First-principles data

Crystal, Symmetry, System, Method, Result, expt.
Si5C3, R3m, at 1 GPa, PBE+D3(BJ), DOS within ~0.2 eV of EF 0.289 states/eV per atom, -
CoNi2F6, P42/mnm, -, PBE+U, a-axis lattice constant 4.725 Å; lattice parameter c 9.408 Å, -
LiSbSe2, I41/amd, "+1.5% biaxial strain in the (100) plane, other dimensions held", r²SCAN+rVV10, theoretical band-gap energy 0.0 eV, -
SnS₂ (tin sulfide), No. 122, -1.2% (001) biaxial strain, PBE, theoretical band-gap energy 1.9 eV, unstrained SnS2 (phase not stated): band gap = 2.18 eV (bulk)